First-principles data

[PBEsol ΔSCF on r²SCAN+rVV10 geometries] clean Ru(0001) surface, C atom (bonded to 3 H and N; one of 8 alike) of intact adsorbed Zr(NMe2)4, adsorbed at a surface density of 0.99 × 10¹⁴ per cm² (remark: not checked against measurements): ΔBE(C 1s) vs. C bonded to 3 H and N in Zr(NMe2)4(g), after adding the work function Φ of the adsorbate-free surface = -0.41 eV